Computed values

According to GAM, Al-site Ti (site 3 of 3) in Al5Mo in P6322 (sublattice concentration 1/30) has a substitution energy of 0.00 eV.
At the SevenNet-0 (machine-learned potential) level, Hg-site Li in Ga2HgSe3Te in P1 (sublattice concentration 1/5) shows a substitution energy of -1.47 eV.
According to SCAN+rVV10, YCuO3 in Pbcm (remark: doubtful: it includes the strain energy of another functional's geometry) has an E_form of -2.42 eV/atom.
According to r²SCAN+D3(BJ), ZrGeSSe3 in Cmc21 (remark: doubtful) has an electron effective mass m* of 0.52 m₀.